With RPBE//rev-vdW-DF2, we obtain for Mo(C6H6)(CO)3 adsorbed on Mo(110) precovered with 1.7 C6H6 per nm² (1.75 nm² cell) (remark: the same calculation in rev-vdW-DF2 missed its lab check on clean surfaces) an adsorption energy (negative if bound) of -2.34 eV.
With HSE06-D3//r2SCAN+rVV10, we obtain for H₂ on the aminated (001) surface of monoclinic HfO₂, carrying 3.8 bridging NH₂ and 3.8 bridging OH groups per nm² (molecular adsorption, coverage 0.95 nm⁻²) (remark: not checked against measurements; the surface is metastable, as it has a lower form) an adsorption energy (negative if bound) of -0.14 eV.
Calculations on EtSH adsorbed on Si(111), with one F on each top Si atom (molecular adsorption, coverage 0.87 nm⁻²) with ωB97M-V//r2SCAN+rVV10 (remark: not checked against measurements; an idealized termination) yield an adsorption energy (negative if bound) of -0.33 eV.
Calculations on SiH2I2 adsorbed on Si-terminated CoSi2(111) precovered with 3.6 CO per nm² (1.12 nm² cell) with r2SCAN+rVV10//rev-vdW-DF2 (remark: the same calculation in rev-vdW-DF2 missed its lab check on clean surfaces) yield an adsorption energy (negative if bound) of -0.56 eV and a change in adsorption energy from the clean surface (positive if weaker) of -0.03 eV.
Calculations on N₂O adsorbed on germanium (100)-(2×1) with one OH and one H on every dimer, the OH groups lined up on the same side of the row (molecular adsorption, coverage 0.78 nm⁻²) with rev-vdW-DF2//r2SCAN+rVV10 (remark: not checked against measurements; at best metastable, as a reacted form is lower in r2SCAN+rVV10) yield an adsorption energy (negative if bound) of -0.25 eV.
With RPBE-D3//r2SCAN+rVV10, we obtain for adsorbed CF₄ on clean In₀.₅Ga₀.₅As(110) (molecular adsorption, coverage 0.69 nm⁻²) (remark: the same calculation in r2SCAN+rVV10 missed its lab check; the alloy is an ordered stand-in) an adsorption energy (negative if bound) of -0.10 eV.
Calculations on BF₃ adsorbate on a bare hexagonal La₂O₃(0001) slab (molecular adsorption, coverage 0.83 nm⁻²) with rev-vdW-DF2//r2SCAN+rVV10 (remark: not checked against measurements) yield an adsorption energy (negative if bound) of -2.29 eV.
With RPBE//rev-vdW-DF2, we obtain for MoOCl4 adsorbed on Si-terminated tetragonal MoSi2(112) precovered with 6.5 Cl per nm² (1.24 nm² cell) (remark: the same calculation in rev-vdW-DF2 missed its lab check on clean surfaces; the surface itself rearranges; the layer rearranges into a higher form than its reference, and a lower one may exist; an adsorbed state may be short-lived; may include a further rebuilding of the surface) an adsorption energy (negative if bound) of 0.28 eV.
With rev-vdW-DF2//r2SCAN+rVV10, we obtain for N2 adsorbed on bare rutile TiO2(110) (coverage 0.87 per nm², intact) (remark: depends on the slab's thickness) an adsorption energy (negative if bound) of -0.31 eV.
Calculations on ZrCl4 adsorbed on AlN(0001), with three F for every four top Al atoms (coverage 1.00 per nm², intact) with ωB97M-V//r2SCAN+rVV10 (remark: not checked against measurements; the slab has an unscreened polarization field; a bond of the surface opens) yield an adsorption energy (negative if bound) of -3.40 eV.
Calculations on atomic I adsorbate on Si-terminated IrSi(011), indexed with b < a < c, with a preadsorbed F density of 5.1 per nm² (in-plane cell area 1.57 nm²) with RPBE//rev-vdW-DF2 (remark: the same calculation in rev-vdW-DF2 missed its lab check on clean surfaces) yield an adsorption energy (negative if bound) of -1.68 eV and a change in adsorption energy from the clean surface (positive if weaker) of 0.46 eV.
Calculations on Al(C₂H₅)₂Br on Al-terminated D0₂₃-ZrAl₃(110) with rev-vdW-DF2 (remark: this method missed its lab check; some starts fell apart, so it may be short-lived) yield an adsorption energy (negative if bound) of -1.70 eV and a formation energy (against Al(s), HBr(g), CH4(g) and H2(g)) of 0.03 eV.
With optB88-vdW//rev-vdW-DF2, we obtain for cyclo-CH₂CH₂CH₂CH₂CHCH adsorbed on Ir(100) (remark: the same calculation in rev-vdW-DF2 missed its lab check) an adsorption energy (negative if bound) of -1.74 eV and a formation energy (against CH4(g) and H2(g)) of 3.47 eV.
With rev-vdW-DF2, we obtain for AlH2(iPr-amd) adsorbed on Al/Cu-terminated η2-CuAl(001) (axes b < c < a) (iPr-amd: N,N'-diisopropylacetamidinate) (remark: this method missed its lab check) an adsorption energy (negative if bound) of -2.16 eV and a formation energy (against Al(s), CH4(g), NH3(g) and H2(g)) of 4.06 eV.
With optB88-vdW//rev-vdW-DF2, we obtain for SiH₃OC(CF₃)(CHC(CF₃)(O)) adsorbed on the Rh (100) facet (remark: the same calculation in rev-vdW-DF2 missed its lab check; some starts fell apart, so it may be short-lived) an adsorption energy (negative if bound) of -2.79 eV and a formation energy (against H2O(g), CH4(g), SiH4(g), HF(g) and H2(g)) of 6.43 eV.
Calculations on GaMe3 adsorbed on amorphous Si3N4 with 4.3 F and 4.3 NH per nm² (molecular adsorption, coverage 0.86 nm⁻²) with RPBE-D3//r2SCAN+rVV10 (remark: not checked against measurements; one small patch, and a learned potential made the glass; the surface is metastable, as it has a lower form) yield an adsorption energy (negative if bound) of -0.65 eV.
With rev-vdW-DF2, we obtain for RuOF₄ adsorbed on O-precovered Ru(0001) with 9.8 O atoms per nm² (in-plane cell area 1.02 nm²) (remark: this method missed its lab check on clean surfaces; the layer rearranges into a higher form than its reference, and a lower one may exist) an adsorption energy (negative if bound) of -1.91 eV and a change in adsorption energy from the clean surface (positive if weaker) of 2.70 eV.
With RPBE//rev-vdW-DF2, we obtain for the SiHCl₃ adsorbate on the Si termination of NiSi₂(111) with an existing CO adlayer (7.8 CO nm⁻²) (in-plane cell area 1.15 nm²) (remark: the same calculation in rev-vdW-DF2 missed its lab check on clean surfaces; the surface itself rearranges; the layer rearranges into a lower form than its reference; the layer is metastable) an adsorption energy (negative if bound) of 0.19 eV and a change in adsorption energy from the clean surface (positive if weaker) of -0.04 eV.
With r2SCAN+rVV10//rev-vdW-DF2, we obtain for Si₂H₆ on Ni/Si-terminated NiSi(111) with 8.6 preadsorbed CO per nm² (in-plane cell area 1.16 nm²) (remark: the same calculation in rev-vdW-DF2 missed its lab check on clean surfaces; the surface itself rearranges) an adsorption energy (negative if bound) of -0.35 eV.
With r2SCAN+rVV10, we obtain for GaN(0001) with NH₂ on three of every four top Ga atoms and NH₃ on the fourth, with adsorbed MoCl₅ (molecular adsorption, coverage 0.95 nm⁻²) (remark: not checked against measurements; the gap nearly closes, so it's sensitive to the cell and method; the slab has an unscreened polarization field) an adsorption energy (negative if bound) of -0.65 eV.
With r2SCAN+rVV10//rev-vdW-DF2, we obtain for PF₃ on Si-terminated PtSi(011) (cell axes b < a < c) pre-covered with 10.1 Si/nm² (in-plane cell area 1.58 nm²) (remark: the same calculation in rev-vdW-DF2 missed its lab check on clean surfaces) an adsorption energy (negative if bound) of -0.35 eV.
With r2SCAN+rVV10, we obtain for EtSH adsorbed on fluorinated α-Al2O3(0001), with 5.1 terminal F and 5.1 bridging F per nm² (coverage 0.73 per nm², intact) (remark: not checked against measurements) an adsorption energy (negative if bound) of -1.06 eV.
Calculations on OH adsorbed on α-quartz SiO2(10-10) with 7.6 vicinal silanols per nm² (coverage 0.76 per nm², intact) with ωB97M-V//r2SCAN+rVV10 (remark: the same calculation in r2SCAN+rVV10 missed its lab check) yield an adsorption energy (negative if bound) of -0.34 eV.
With RPBE//rev-vdW-DF2, we obtain for Si₂H₆ on the Si-terminated (110) surface of Mo₃Si precovered with 17.7 F/nm² (in-plane cell area 1.35 nm²) (remark: the same calculation in rev-vdW-DF2 missed its lab check on clean surfaces; the surface itself rearranges; it may split as it lands) an adsorption energy (negative if bound) of 0.13 eV.
With rev-vdW-DF2, we obtain for TDMASn on bare Ni(111) (molecular adsorption, coverage 1.20 nm⁻²) (remark: the same calculation in r2SCAN+rVV10 missed its lab check) an adsorption energy (negative if bound) of -3.06 eV.
With r2SCAN+rVV10//rev-vdW-DF2, we obtain for Al(CH3)3 adsorbed on Al-terminated RuAl(100) precovered with 2.5 Me-amd per nm² (1.61 nm² cell, Me-amd: N,N'-dimethylacetamidinate) (remark: the same calculation in rev-vdW-DF2 missed its lab check on clean surfaces) an adsorption energy (negative if bound) of -1.31 eV.
With RPBE-D3//r2SCAN+rVV10, we obtain for BCl₃ adsorbed on bare 4H-SiC(11-20) (molecular adsorption, coverage 0.93 nm⁻²) (remark: the same calculation in r2SCAN+rVV10 missed its lab check; at best metastable, as a reacted form is lower in r2SCAN+rVV10) an adsorption energy (negative if bound) of -2.89 eV.
With rev-vdW-DF2, we obtain for O3 adsorbed on bare IrO2(110) (coverage 0.83 per nm², intact) (remark: the same calculation in r2SCAN+rVV10 missed its lab check; the thin slab distorts) an adsorption energy (negative if bound) of -3.58 eV.
Calculations on Co(iPr-amd)2 adsorbed on Co/Si-terminated CoSi(100) precovered with 2.6 CH3 per nm² (1.56 nm² cell, iPr-amd: N,N'-diisopropylacetamidinate) with RPBE//rev-vdW-DF2 (remark: the same calculation in rev-vdW-DF2 missed its lab check on clean surfaces; a bond is so stretched that an adsorbate may be little more than its pieces; may be bound too weakly, as this method favours another spin) yield an adsorption energy (negative if bound) of 1.28 eV.
With optB88-vdW//rev-vdW-DF2, we obtain for CH₂CHCHCH₂ adsorbed on the (10-11) facet of Ni₂Al₃ with Al as the terminating layer (remark: the same calculation in rev-vdW-DF2 missed its lab check) an adsorption energy (negative if bound) of -2.60 eV and a formation energy (against CH4(g) and H2(g)) of 2.10 eV.
With RPBE//rev-vdW-DF2, we obtain for NbCl5 adsorbed on Si-terminated NbSi2(10-12) precovered with 9.8 H per nm² (1.53 nm² cell) (remark: the same calculation in rev-vdW-DF2 missed its lab check on clean surfaces; the surface itself rearranges; the layer rearranges into a higher form than its reference, and a lower one may exist) an adsorption energy (negative if bound) of 0.58 eV.
With RPBE//rev-vdW-DF2, we obtain for ScCp2Cl adsorbed on Al/Sc-terminated Al3Sc(111) precovered with 6.9 Cl per nm² (in-plane cell area 2.03 nm²) (remark: the same calculation in rev-vdW-DF2 missed its lab check on clean surfaces; an adsorbed state may be short-lived) an adsorption energy (negative if bound) of 0.07 eV and a change in adsorption energy from the clean surface (positive if weaker) of 0.23 eV.